Calculations on the Fe(Zn) defect (next to 4 Se) in HgSe2TeZn2 [P3m1] (1 in every 8 substituted) with HSE06 yield a calculated ε(lowest unoccupied) − ε(highest occupied) of 0.982 eV, a net spin magnetic moment per cell of 4 μB and a maximum local spin moment of 3.570 μB.
Calculations on Cd3Hg3S4Te2 [P3m1] with TM yield a calculated ε(lowest unoccupied) − ε(highest occupied) of 0.000 eV.
With LDA, we obtain for the S(Cl) defect (site 3 of 3) in a sheet of Cl3INV (5.56% S doping) a calculated ε(lowest unoccupied) − ε(highest occupied) of 0.334 eV.
With PBEsol, we obtain for Y substituting for Ba in Rb2BaO2 [C2/m] (1 in 7) a calculated ε(lowest unoccupied) − ε(highest occupied) of 0.000 eV.
With PBEsol, we obtain for B substituting for C (site 2 of 2) in RbKPdC2 [P3m1] (1 in 12) a calculated ε(lowest unoccupied) − ε(highest occupied) of 0.000 eV.
With PBEsol, we obtain for Au substituting for Cd (site 1 of 3) in Cd3Zn2S4Te [C2] (1 in 9) a calculated ε(lowest unoccupied) − ε(highest occupied) of 0.000 eV.
With r2SCAN, we obtain for a neutral Sb vacancy (site 7 of 7) in GaAl6Sb7 [R3m] (42-atom cell) a calculated ε(lowest unoccupied) − ε(highest occupied) of 0.000 eV.
With PBEsol, we obtain for the Ti(Mg) defect (site 2 of 2) in Mg3O8V2 [Cmce] (1 in every 6 substituted) a calculated ε(lowest unoccupied) − ε(highest occupied) of 0.000 eV.
With HSE06, we obtain for the Ge(Se) defect in PbSe2 [I4/mcm] (1 in every 16 substituted) a calculated ε(lowest unoccupied) − ε(highest occupied) of 0.000 eV.
With HSE03, we obtain for a neutral Sn-on-Ge antisite (next to 1 Si and 3 Sn) in Si2GeSn [P3m1] (36-atom cell) a calculated ε(lowest unoccupied) − ε(highest occupied) of 0.040 eV.
Calculations on a neutral In-on-Ga antisite (site 2 of 3) in In3Ga3Se5Te [P3m1] (48-atom cell) with rVV10 yield a calculated ε(lowest unoccupied) − ε(highest occupied) of 0.018 eV.
Calculations on the neutral Sn(Li) defect in AsLiSn [R-3m] (24-site supercell) with HSE06 yield a calculated ε(lowest unoccupied) − ε(highest occupied) of 0.000 eV.
Calculations on the neutral Vac(Ge) defect in CrFeGeRu [R3m] (32-site supercell) with r2SCAN (remark: doubtful: the moment doesn't fit the electron count, so bands are partly filled on this k-mesh) yield a calculated ε(lowest unoccupied) − ε(highest occupied) of 0.000 eV.
With r2SCANh, we obtain for the Cd(Si) defect (site 3 of 3) in moissanite-6H (CSi) (1 in every 24 substituted) a calculated ε(lowest unoccupied) − ε(highest occupied) of 0.000 eV.
With B3PW91, we obtain for the O(Cl) defect in Ba2ClN [R-3m] (25% O doping) a calculated ε(lowest unoccupied) − ε(highest occupied) of 1.624 eV and a net spin magnetic moment per cell of 1 μB.
With r2SCAN+rVV10, we obtain for the neutral I(Te) defect (site 3 of 7) in As5ITe7 [P1] (26-site supercell) (remark: doubtful) a calculated ε(lowest unoccupied) − ε(highest occupied) of 0.052 eV.
With HSE06, we obtain for the Bi(Si) defect (site 5 of 7) in CSi11 [Pmm2] (1 in every 44 substituted) a calculated ε(lowest unoccupied) − ε(highest occupied) of 0.000 eV.
Calculations on the neutral Sn(i) defect in Sn3Sr5 [Fmmm] (32-site supercell) with LDA yield a calculated ε(lowest unoccupied) − ε(highest occupied) of 0.000 eV.
Calculations on the neutral Vac(Sb) defect (site 2 of 5) in Ga6PSb5 [P3m1] (36-site supercell) with PBEsol yield a calculated ε(lowest unoccupied) − ε(highest occupied) of 0.000 eV.
Calculations on ordered GeSb2Se0.5Te3.5 [Cm] with r2SCAN yield a calculated ε(lowest unoccupied) − ε(highest occupied) of 0.076 eV.
Calculations on the neutral Ti(Al) defect (site 2 of 2) in Al4GeO10Ti [Amm2] (48-site supercell) with DD-r2SCANH yield a calculated ε(lowest unoccupied) − ε(highest occupied) of 3.248 eV, a net spin magnetic moment per cell of 1 μB and a maximum local spin moment of 0.728 μB.
With SOGGA11, we obtain for Ga3AlNAs3 [Pmm2] a calculated ε(lowest unoccupied) − ε(highest occupied) of 0.114 eV.
With r2SCAN+rVV10, we obtain for a neutral Mo vacancy (site 3 of 3) in WMo3S2Se6 [Pm] (24-atom cell) (remark: doubtful: the cell, or its vacuum, may be too small for this result) a calculated ε(lowest unoccupied) − ε(highest occupied) of 0.125 eV.
Calculations on LiNbO3-type LiO3U with PBEsol+U yield a calculated ε(lowest unoccupied) − ε(highest occupied) of 3.076 eV.
With HSE06, we obtain for the Se(P) defect in AsHgP [R3m] (1 in every 16 substituted) (remark: doubtful: a missing or small moment may come from starting with too little spin, or none) a calculated ε(lowest unoccupied) − ε(highest occupied) of 0.000 eV.
Calculations on the Li(Cd) defect in CdPo [F-43m] (1 in every 16 substituted) with r2SCAN yield a calculated ε(lowest unoccupied) − ε(highest occupied) of 0.000 eV.
With LC-ωPBE, we obtain for Bi substituting for Sn in Mg2SnSiP4 [I-4] (1 in 8) a calculated ε(lowest unoccupied) − ε(highest occupied) of 4.513 eV, a net spin magnetic moment per cell of 1 μB and a maximum local spin moment of 0.132 μB.
With HSE06, we obtain for NSc3Zn [Imma] a calculated ε(lowest unoccupied) − ε(highest occupied) of 0.053 eV.
Calculations on S substituting for Te (site 3 of 3) in Ag2SnTe3 [Cc] (1 in 18) with LDA yield a calculated ε(lowest unoccupied) − ε(highest occupied) of 0.050 eV.
With LAK, we obtain for Ag substituting for Al in Ti3Al [P63/mmc] (1 in 6) a calculated ε(lowest unoccupied) − ε(highest occupied) of 0.000 eV.
With r2SCAN, we obtain for the neutral Vac(Sb) defect (site 3 of 3) in ordered Ga0.25Al0.75As0.25Sb0.75 [P3m1] (32-site supercell) a calculated ε(lowest unoccupied) − ε(highest occupied) of 0.000 eV.
Calculations on the neutral Vac(S) defect (6-fold site) in SSb2Te2 [Cm] (30-site supercell) with HSE06+D3(BJ) yield a calculated ε(lowest unoccupied) − ε(highest occupied) of 0.138 eV.